DFT results

| Formula | Space group | Theory | Remark | Mixing enthalpy (reference states: Pt and Au, both in space group Fm-3m) [meV atom⁻¹] |
|---|---|---|---|---|
| PtAu | P4/mmm | DFT-PBE | - | 83.97 |
| Pt3Au | Pm-3m | DFT-PBE | doubtful: it includes the strain energy of another functional's geometry | 54.81 |